DFT results

crystal; system; functional; remark; result
a-HfO2 with 6.7 surface OH sites per nm²; "band of the bend of OH bonded to Hf and Mo (mixed with the bend of OH bonded to two Hf; one mode per cell) at the reacting site after the step O-H* + MoO2Cl2 → O-MoO2Cl* + HCl, in-plane cell area of 1.2 nm²"; r2SCAN+rVV10; "not checked against measurements; one small patch, and a learned potential made the glass; the product may have lower forms"; per-cell infrared absorption intensity for light polarized normal to the surface 13 km/mol
α-cristobalite SiO2(101) with 4.9 single silanols per nm²; band of the O-H stretch of weakly hydrogen-bonded OH bonded to Ru and Si (one mode per cell) at the reacting site after the step Ru(chd)(CO)3 → Ru(chd)(CO)2* + CO (chd = 1,3-cyclohexadiene), 1.6 nm² cell; r2SCAN+rVV10; "not checked against measurements; the product may have lower forms"; per-cell infrared absorption intensity for light polarized normal to the surface 0.9 km/mol
bare surface of amorphous InGaZnO4; "band of the Ga-O stretch of O bonded to Al and Ga (mixed with the Al-O stretch of O bonded to Al and Ga; one mode per cell) at the reacting site after the step AlMe2* → AlMe* + Me* (earlier: AlMe3 monomer dissociates at its bond to Me), in-plane cell area of 1.2 nm²"; PBEsol; "not checked against measurements; one small patch, and a learned potential made the glass; the product may have lower forms"; per-cell infrared absorption intensity for light polarized normal to the surface 4.8 km/mol
Si(110) surface with all other sites capped by H; band of the antisymmetric C-H stretch of CH3 bonded to Si (2 modes per cell) at the reacting site after the step Ga(CH3)3(g) → Ga(CH3)2* + CH3* (at two bonded surface atoms (bare Si and bare Si)), in-plane cell area of 1.3 nm²; r2SCAN+rVV10; "not checked against measurements; the product may have lower forms"; per-cell infrared absorption intensity for light polarized normal to the surface 0.0 km/mol
(0001) surface of β-Si3N4 bearing 6.0 NH2 and 6.0 NH per square nanometer; "band of the Si-N stretch of NH2 bonded to Si (mixed with the motion of the slab's own bonds; rock of NH2 bonded to Si; 8 modes per cell) at the reacting site after the step N-H* + MoCl5 → N-MoCl4* + HCl, in-plane cell area of 1.5 nm²"; r2SCAN+rVV10; "not checked against measurements; other bonds also changed, which the equation doesn't show; the product may have lower forms"; per-cell infrared absorption intensity for light polarized normal to the surface 77 km/mol
amorphous Al2O3 with 7.2 OH per nm²; "band of the Al-O stretch of OH bonded to Al (mixed with the motion of the slab's own bonds; bend of OH bonded to Al; the lower in wavenumber of 2 such; one mode per cell) at the reacting site before the step O-H* + HfCl4 → O-HfCl3* + HCl, 1.1 nm² cell"; PBEsol; "not checked against measurements; one small patch, and a learned potential made the glass; other bonds also changed, which the equation doesn't show; less sure, as it couples to atoms that were held; rough, from few k-points"; sum of the two in-plane components of the infrared intensity per cell 36 km/mol